{"formula": "near-interface V_O for SiO2 on the polar c-plane faces of 4H-SiC", "case": "3.1 Å into the amorphous SiO2 from interface 1, the Si face (0001) of 4H-SiC against SiO2", "xc": "DFT-HSE06", "remark": "one site in one model; a metastable level; this method missed its lab check", "(+2/+1) charge transition level above the VBM of 4H-SiC [eV]": 1.15, "(+1/0) charge transition level above the VBM of 4H-SiC [eV]": 0.11}